Simulation summary

| Formula | Case | Functional | Remark | Ionization potential [eV] |
|---|---|---|---|---|
| InSe | two-dimensional (2D) nanosheet, ε_biax = +3% in plane | HSE06@PBE | - | 5.8 |
| InGaSe₂ | two-dimensional (2D) nanosheet, ε_biax = +2.25% in plane | r2SCAN | doubtful | 6.1 |
| ScSbSe₂Te | two-dimensional (2D) nanosheet | HSE06 | doubtful | 6.2 |
| Si₃C₅ | two-dimensional (2D) nanosheet, ε_biax = +0.8% in plane | LDA | doubtful | 5.2 |
| WO₂ | two-dimensional (2D) nanosheet | HSE06@PBE | - | 6.7 |
| WMoSe4 | sheet, on the lattice of WMoS4 | r2SCAN | - | 5.2 |
| InGaS₂ | two-dimensional (2D) nanosheet, ε_biax = -1% in plane | optB86b-vdW | doubtful | 6.8 |
| Tl4O3 | sheet, -2% biaxial strain in its plane | PBEsol | - | 4.4 |